First-principles data

KCoO2 (I-42d)
functional: DFT (LDA)
remark: doubtful: it includes the strain energy of another functional's geometry
enthalpy of formation: -1.42 eV per atom

LaYLu2O6 (P4/mmm)
functional: DFT-PBEsol
remark: doubtful
enthalpy of formation: -2.99 eV per atom

Ni2Sn (P6_3/mmc)
functional: SCAN
remark: doubtful: it includes the strain energy of another functional's geometry
enthalpy of formation: -0.09 eV per atom

MnSnN2 (C2/m)
functional: DFT (r2SCAN)
remark: doubtful: it includes the strain energy of another functional's geometry
enthalpy of formation: -0.11 eV per atom

ZrSn3S8 (R-3m)
functional: RPBE
enthalpy of formation: -0.70 eV per atom

TiBrCl (P4/nmm)
functional: DFT-PBEsol
remark: doubtful: it includes the strain energy of another functional's geometry
enthalpy of formation: -1.07 eV per atom

cubic barium stannate (Pm-3m)
functional: SCAN
enthalpy of formation: -2.50 eV per atom

CsRbCrF6 (Cmcm)
functional: PBE+U
enthalpy of formation: -2.98 eV per atom

Hf5NbN6 (C2/m)
functional: DFT (LDA)
remark: doubtful: it includes the strain energy of another functional's geometry
enthalpy of formation: -2.28 eV per atom

Ti3Pb2S2 (R-3m)
functional: DFT-PBEsol
enthalpy of formation: -0.66 eV per atom

ZrPtGe (P-43m)
functional: vdW-DF
remark: doubtful: it includes the strain energy of another functional's geometry
enthalpy of formation: -0.51 eV per atom

ordered Sn0.25Si0.75O2 (P-4)
functional: MACE-MPA-0 (machine-learned potential)
enthalpy of formation: -2.58 eV per atom

InGaAl2O6 (Pm)
functional: DFT-PBEsol
enthalpy of formation: -2.22 eV per atom

In2Al2As3P (Pm)
functional: DFT-PBEsol
enthalpy of formation: -0.32 eV per atom

MnFeCo3Pd3 (Pmmm)
functional: DFT-PBE
remark: doubtful
enthalpy of formation: 0.01 eV per atom

WCoIr (Imma)
functional: SevenNet-l3i5 (machine-learned potential)
enthalpy of formation: -0.09 eV per atom